Computed values

At the GW (G₀W₀@PBE) level, ZrHfN₂ (P-6m2, #187) shows a density of states within about 0.2 eV of the Fermi level of 0.259 states/eV per atom.
According to PBEsol+SOC, L12 Co₃Ti (uniaxial [111] strain of -0.75%) has a density of states within about 0.2 eV of the Fermi level of 1.336 states/eV per atom, a largest spin moment on one atom of 0.198 μB and a largest orbital moment on one atom, in size of 0.013 μB.
At the TPSS level, eta2-AlCu (C2/m) (+2.25% biaxial strain in the (001) plane, other dimensions held) shows a density of states within about 0.2 eV of the Fermi level of 0.216 states/eV per atom.
At the PBEsol level, LiPtBa₄ (C2/m, #12) shows a density of states within about 0.2 eV of the Fermi level of 0.857 states/eV per atom.
At the MS-PBEl level, MoW₃Nb (Fmm2, #42) shows a density of states within about 0.2 eV of the Fermi level of 0.435 states/eV per atom.
At the BEEF-vdW level, CaAuGa6 (P4/mmm) (at 5 GPa) shows a density of states within about 0.2 eV of the Fermi level of 0.292 states/eV per atom.
At the PBEsol level, Zr2Nb5 (I4/mmm) shows a density of states within about 0.2 eV of the Fermi level of 1.509 states/eV per atom.
At the revTPSS level, Ru2NiSi2 (I4mm) (remark: doubtful: the average over energy may be far from the value at the Fermi level itself, and can even change the other way) shows a density of states within about 0.2 eV of the Fermi level of 0.783 states/eV per atom.
At the AM05+U level, Pb₂ZnFeO₆ (R3, #146) shows a density of states within about 0.2 eV of the Fermi level of 0.204 states/eV per atom, a spin polarisation near the Fermi level of -67.67 % and a largest spin moment on one atom of 4.271 μB.
According to HSE06, PbMg₇ (P-6m2, #187) has a density of states within about 0.2 eV of the Fermi level of 0.296 states/eV per atom.
At the PBEsol level, CoTiSi (P-62m, #189) ([11-20], [0001] shear strain component = +0.75%) shows a density of states within about 0.2 eV of the Fermi level of 0.723 states/eV per atom, an energy relative to the unstrained cell of 0.291 meV/atom and a shear stress of 1.007 GPa.
According to LAK, AlCuPt (Imma, #74) has a density of states within about 0.2 eV of the Fermi level of 0.362 states/eV per atom.
According to PBEsol, Nb3Ru4In (R-3m) has a density of states within about 0.2 eV of the Fermi level of 1.009 states/eV per atom, a shear modulus (Hill average) of 37.57 GPa, a Young's modulus (Hill average) of 107.0 GPa, an elastic constant C11 of 337.3 GPa, an elastic constant C12 of 195.0 GPa and an elastic constant C13 of 171.1 GPa.
According to r²SCAN+rVV10, ZrFe₄Hf (F-43m, #216) (+2% uniaxial deformation along [001], cell otherwise fixed) has a density of states within about 0.2 eV of the Fermi level of 0.532 states/eV per atom, a spin polarisation near the Fermi level of 3.08 %, a largest spin moment on one atom of 2.499 μB, an orbital moment of the most magnetic element of 0.048 μB, an energy relative to the unstrained cell of 4.512 meV/atom and a uniaxial stress, positive in tension of 4.872 GPa.
At the r2SCAN level, SnIn₂Fe₆Sb (P-6m2, #187) (at the lattice parameters of Pd₆In₂SnSb) shows a density of states within about 0.2 eV of the Fermi level of 0.648 states/eV per atom, a spin polarisation near the Fermi level of -57.42 % and a largest spin moment on one atom of 3.003 μB.
According to LDA, Sn₄GeSi₃ (Cm, #8) (ε_biax = +1.6% in the (001) plane) has a density of states within about 0.2 eV of the Fermi level of 0.074 states/eV per atom.
According to optB88-vdW, Nb₂CSe₂ (R-3m, #166) (initialized in the R-3m phase) has a density of states within about 0.2 eV of the Fermi level of 0.233 states/eV per atom and an energy relative to the P-3m1 structure of 1.79 meV/atom.
According to LDA, 6R-tantalum(IV) selenide has a density of states within about 0.2 eV of the Fermi level of 0.641 states/eV per atom.
According to LDA, CdO (Fm-3m) has a density of states within about 0.2 eV of the Fermi level of 0.243 states/eV per atom and a mean Fermi velocity of 2.343 10⁵ m/s.
According to HSE06, AlLi₇ (P-1, #2) (at the lattice parameters of Ag₇Al) has a density of states within about 0.2 eV of the Fermi level of 0.291 states/eV per atom.
At the PBEsol+SOC level, Heusler SnCuNi₂ shows a density of states within about 0.2 eV of the Fermi level of 0.550 states/eV per atom and a mean Fermi velocity of 6.100 10⁵ m/s.
At the v2-sregTM level, Al₂Pt₂CoCrTi₂ (Pmmm, #47) shows a density of states within about 0.2 eV of the Fermi level of 0.327 states/eV per atom, a spin polarisation near the Fermi level of 83.31 % and a largest spin moment on one atom of 1.293 μB.
According to LAK, ZnCaSi (P6₃/mmc, #194) has a density of states within about 0.2 eV of the Fermi level of 0.169 states/eV per atom.
According to HSE06, ε-SnAg₃ (Pmmn, #59) ([010], [001] shear strain component = +4.5%) has a density of states within about 0.2 eV of the Fermi level of 0.228 states/eV per atom, an energy relative to the unstrained cell of 3.294 meV/atom and a shear stress of 1.146 GPa.
According to HSE06, Zn₂Rh₄TiGe (P4/mmm, #123) (ε_biax = -2% in the (001) plane) has a density of states within about 0.2 eV of the Fermi level of 0.175 states/eV per atom and a mean in-plane stress, positive in tension of -4.319 GPa.
According to PBEsol, Ir₂MoIn (P4/mmm, #123) has a density of states within about 0.2 eV of the Fermi level of 0.482 states/eV per atom, a mean Fermi velocity of 6.369 10⁵ m/s, a shear modulus (Hill average) of 113.7 GPa, a Young's modulus (Hill average) of 295.9 GPa, an elastic constant C11 of 477.0 GPa and an elastic constant C12 of 111.8 GPa.
According to r2SCAN, IrRbCsCl₄Br₂ (I-4m2, #119) (ε_biax = +1.2% in the (001) plane) has a density of states within about 0.2 eV of the Fermi level of 0.613 states/eV per atom, a spin polarisation near the Fermi level of -94.23 %, a largest spin moment on one atom of 0.562 μB, an energy relative to the unstrained cell of 0.295 meV/atom and a mean in-plane stress, positive in tension of 0.196 GPa.
According to r2SCAN, In₂Au₄Ca (I4/mmm, #139) (ε_biax = -2% in the (100) plane) has a density of states within about 0.2 eV of the Fermi level of 0.276 states/eV per atom, an energy relative to the unstrained cell of 6.770 meV/atom and a mean in-plane stress, positive in tension of -2.775 GPa.
At the r²SCAN-L level, delafossite PdCoO2 (R-3m) (+4.5% shear strain between [1-100] and [0001]) shows a density of states within about 0.2 eV of the Fermi level of 0.152 states/eV per atom and a mean Fermi velocity of 5.513 10⁵ m/s.
According to r2SCAN, AgPd₅ (C2/m, #12) (ε_biax = +2% in the (001) plane) has a density of states within about 0.2 eV of the Fermi level of 1.631 states/eV per atom and a mean in-plane stress, positive in tension of 4.662 GPa.
According to PBEsol, Sn₂Pd₄Mg₃ (P-3m1, #164) has a density of states within about 0.2 eV of the Fermi level of 0.299 states/eV per atom.
According to PBEsol, LaYMgAl (P4mm) has a density of states within about 0.2 eV of the Fermi level of 0.872 states/eV per atom and a mean Fermi velocity of 2.188 10⁵ m/s.